{"formula": "LaPdAuSn2", "sg": "P4/nmm", "case": "(100) surface plane, film 9.2 angstroms in thickness", "xc": "PBEsol", "workfunction [eV]": 4.15}
{"formula": "AlTiSiN", "sg": "P6_3mc", "xc": "PBEsol", "calculated E_gap [eV]": 0.00}
{"formula": "zinc-blende AlAs", "measured": "a = 5.661 Å (cubic, 300 K)", "xc": "r2SCAN", "lattice parameter a [Å]": 5.678}
{"formula": "GeSbTe3", "sg": "R-3", "case": "free-standing 2D crystal, 2-layer slab", "xc": "r2SCAN+D3(BJ)-ATM", "ionization energy [eV]": 4.89}